First-principles data

organosilicate glass (SiCOH) with CH2 as a quarter of its bridges (modelled as Si32C16O48H32), one triplet O2 molecule, at one cell's bottleneck, centred 1.78 Å from the nearest atom of the undisturbed glass, closest contact O to H 2.22 Å / rev-vdW-DF2 on r2SCAN+rVV10 geometries (remark: not checked against measurements; the glass is a bond-switching model; the search can miss sites where the gas takes an electron or reacts) / bottleneck energy of the easiest permeation path through the glass, relative to the permeant in vacuum 0.12 eV / ETS − E_min for diffusion (TS: highest point of the easiest path through the glass, min: lowest-energy site) 0.34 eV
densified vitreous SiO2, one CH4 molecule, one amorphous cell, at its Si7O7 ring bottleneck, nearest atom 1.84 Å from the center in the gas-free matrix, minimum penetrant–matrix distance H–O 1.99 Å / PBE0-D3(BJ) on r2SCAN+rVV10 geometries (remark: not checked against measurements; the glass is a bond-switching model) / bottleneck energy of the easiest permeation path through the glass, relative to the permeant in vacuum 3.45 eV / ETS − E_min for diffusion (TS: highest point of the easiest path through the glass, min: lowest-energy site) 3.03 eV
Ga2O3 (amorphous), one He atom, one amorphous cell, at its Ga4O4 ring bottleneck, nearest atom 1.83 Å from the center in the gas-free matrix, minimum penetrant–matrix distance He–O 2.00 Å / PBE0-D3(BJ) on r2SCAN+rVV10 geometries (remark: not checked against measurements; a learned potential made the glass) / bottleneck energy of the easiest permeation path through the glass, relative to the permeant in vacuum 1.37 eV / ETS − E_min for diffusion (TS: highest point of the easiest path through the glass, min: lowest-energy site) 1.10 eV
porous carbon-doped oxide (SiCOH) with a methyl-to-silicon ratio of 2:3 (Si27C18O45H54 supercell), one He atom, diffusion bottleneck in a single cell, its center 2.95 Å from the closest atom of the guest-free glass, closest contact d(He–H) = 2.96 Å / r2SCAN+rVV10 (remark: not checked against measurements; the glass is a bond-switching model) / bottleneck energy of the easiest permeation path through the glass, relative to the permeant in vacuum -0.01 eV / ETS − E_min for diffusion (TS: highest point of the easiest path through the glass, min: lowest-energy site) 0.02 eV / ZPVE contribution to the permeation energy barrier 0.01 eV